1. AuAlS2 (#122): N12 (remark: doubtful) mean electronic relative permittivity 6.878, long-wavelength refractive index (mean over directions) 2.623
2. BaSn2Te3 (#164): DFT (PBEsol) (remark: doubtful) mean electronic relative permittivity 17.40, mean lattice thermal conductivity at 300 K 1.544 W/(m K), lattice thermal conductivity across the c axis at 300 K 1.481 W/(m K), lattice thermal conductivity along the c axis at 300 K 1.670 W/(m K), mean lattice thermal conductivity at 300 K with a single isotope of each element 1.554 W/(m K), long-wavelength refractive index (mean over directions) 4.172